Formula  Space group  Case  Functional  Computed band-gap energy [eV]
TiMoGe2Si2  Amm2  uniaxial [001] strain of +2%, laterally clamped  HSE06 hybrid DFT  0.00